DFT results

Sn₂PtPdMg (P3m1, no. 156); DFT-r2SCAN; energy above competing phases 64 meV/atom; states at Fermi level 0.19 per eV per atom
SrBaSiSe₄ (P2₁, no. 4); r2SCAN+rVV10; energy above competing phases -10 meV/atom
AlAg (P2₁3, no. 198); DFT-r2SCAN; energy above competing phases 61 meV/atom; states at Fermi level 0.17 per eV per atom
Bi₂CaBr₂ (P3̄m1, no. 164); r2SCAN+rVV10; energy above competing phases 50 meV/atom
ThGe (Fm-3m); DFT-r2SCAN; energy above competing phases -153 meV/atom; states at Fermi level 0.24 per eV per atom
NbOF₃ (Fmmm, no. 69); r2SCAN+rVV10; energy above competing phases 34 meV/atom
Rb₂GeIBr₃ (Cm, no. 8); r2SCAN+rVV10; energy above competing phases 18 meV/atom
RuNb₂H (I4/mcm, no. 140); DFT-r2SCAN; energy above competing phases 96 meV/atom; states at Fermi level 0.69 per eV per atom
SnZnSrSe₄ (I222, no. 23); r2SCAN+rVV10; energy above competing phases 33 meV/atom
LiMoO3 (Imm2); DFT-r2SCAN; energy above competing phases 77 meV/atom; states at Fermi level 0.25 per eV per atom
Lu₄Nb₃O₁₆As (P4̄, no. 81); r2SCAN+rVV10; energy above competing phases 1 meV/atom
LiBC (P63/mmc); r2SCAN+rVV10; energy above competing phases -91 meV/atom